First-principles data

r²SCAN+U+rVV10 run on FeTe3O7Cl [P21/c] finished: conduction-band effective mass = 46.00 m₀
r2SCAN run on Co6La12Sn [Im-3] finished: mass density = 6.70 g/cm^3
r²SCAN+rVV10 run on Ba3Sb [Pnma] finished: mean atomic volume = 49 Å³ per atom
r²SCAN+rVV10 run on Cs4GeS6Si [Cm] finished: number of 5p electrons per cesium atom in filled states = 6.0, Cs 5p-band center vs. VBM (occupied states) = -7.47 eV, number of 4s electrons per germanium atom in filled states = 1.2, Ge 4s-band center vs. VBM (occupied states) = -9.61 eV, number of 4p electrons per germanium atom in filled states = 2.2, number of 3p electrons per silicon atom in filled states = 2.2
HSE06 run on F11HfIn2 [Ibam] finished: calculated band gap = 3.0 eV
r2SCAN run on SiSr2Zn5 [Cmcm] finished: mean atomic volume = 21 Å³ per atom
r2SCAN run on Ca3Ag4Zn2 [C2/m] finished: bulk modulus B0 = 51 GPa
r2SCAN run on Au5Sc [Cmmm] finished: average partial charge on scandium by Bader partitioning = 1.75 e, average partial charge on gold by Bader partitioning = -0.35 e
r2SCAN run on Ge2Rh2Tb [I4/mmm] finished: bulk modulus B0 = 146 GPa
r²SCAN+rVV10 run on C12H4Cl3O5S5 [P-1] finished: energy above the convex hull = 331 meV per atom, cohesive energy of the solid = 4.85 eV/atom, mass density = 2.07 g/cm^3
r2SCAN run on cubic barium plumbate [Pm-3m] finished: average partial charge on barium by Bader partitioning = 1.61 e, average partial charge on lead by Bader partitioning = 2.16 e, average partial charge on oxygen by Bader partitioning = -1.25 e
r²SCAN+rVV10 run on CrPS2Se2 [C2/m] finished: electric field gradient Vzz at Cr = -2.76 ×10²¹ V/m², ηQ(Cr) = 0.22, absolute value of eQV_zz/h at the chromium nucleus = 10.0 MHz, highest Cr NQR frequency = 5.04 MHz, electric field gradient Vzz at P = 2.47 ×10²¹ V/m², ηQ(P) = 0.85
r2SCAN run on Ag2Au6Sb [C2/m] finished: plasma energy = 5.76 eV, RMS Fermi velocity = 8.54 ×10⁵ m/s, interconnect figure of merit ρλ = 13.5 ×10⁻¹⁶ Ω m², minimum plasma energy ħω_p = 5.73 eV, ħω_p (max) = 5.83 eV, ρ0λ along the best axis = 13.1 ×10⁻¹⁶ Ω m²
r2SCAN run on B2CuRh5Sc2 [P4/mbm] finished: absolute value of eQV_zz/h at the copper nucleus = 5.26 MHz, highest Cu NQR frequency = 2.63 MHz, electric field gradient Vzz at B = 0.35 ×10²¹ V/m², ηQ(B) = 0.31, absolute value of eQV_zz/h at the boron nucleus = 0.345 MHz, highest B NQR frequency = 0.175 MHz
r²SCAN+rVV10 run on CsCuPuTe3 [Cmcm] finished: average partial charge on cesium by Bader partitioning = 0.78 e, average partial charge on copper by Bader partitioning = 0.19 e, average partial charge on plutonium by Bader partitioning = 1.60 e, average partial charge on tellurium by Bader partitioning = -0.86 e
r²SCAN+rVV10 run on Cs2PtSb2 [Cmcm] finished: formation energy from the elements = -0.6 eV/atom